Calculated properties

At the r2SCAN, calibrated level, RbFeO2 (Pna21) (element: Fe) shows an isomer shift of ⁵⁷Fe of 0.30 mm/s.